Simulation summary

1. LuGe₂TaO₈ [No. 82]: r2SCAN+D3(BJ)-ATM volume 10 Å³/atom
2. θ-MnN, +3% [110] uniaxial strain: HSE06 hybrid DFT volume 9 Å³/atom